Computed values

CsDySb₂Te₅ [Pnma]
functional: Boltzmann equation in r2SCAN+rVV10
coherence fraction κC/(κP + κC) at 300 K in vdW-corrected r2SCAN: 26 %
ratio of κL in the most conductive direction to that in the least conductive at 300 K (Boltzmann transport, r²SCAN): 3.19
minimum principal component of κph(300 K) from the BTE at the r²SCAN level: 0.33 W/(m K)
r2SCAN+vdW average phonon linewidth-to-frequency ratio at 300 K: 3.7 %
isotropic average of the lattice thermal conductivity tensor at 300 K (Boltzmann transport, r2SCAN meta-GGA): 0.64 W/(m K)

Al₇Te₁₀ [R32]
functional: Boltzmann equation in r2SCAN+rVV10
coherence fraction κC/(κP + κC) at 300 K in vdW-corrected r2SCAN: 8.00 %
ratio of κL in the most conductive direction to that in the least conductive at 300 K (Boltzmann transport, r²SCAN): 1.43
minimum principal component of κph(300 K) from the BTE at the r²SCAN level: 1.30 W/(m K)
r2SCAN+vdW average phonon linewidth-to-frequency ratio at 300 K: 1.0 %
isotropic average of the lattice thermal conductivity tensor at 300 K (Boltzmann transport, r2SCAN meta-GGA): 1.49 W/(m K)

Ag₃Cd₃Ga₁₁Te₂₀ [R3]
functional: Boltzmann equation in r2SCAN+rVV10
coherence fraction κC/(κP + κC) at 300 K in vdW-corrected r2SCAN: 19 %
ratio of κL in the most conductive direction to that in the least conductive at 300 K (Boltzmann transport, r²SCAN): 1.10
minimum principal component of κph(300 K) from the BTE at the r²SCAN level: 0.57 W/(m K)
r2SCAN+vdW average phonon linewidth-to-frequency ratio at 300 K: 2.9 %
isotropic average of the lattice thermal conductivity tensor at 300 K (Boltzmann transport, r2SCAN meta-GGA): 0.58 W/(m K)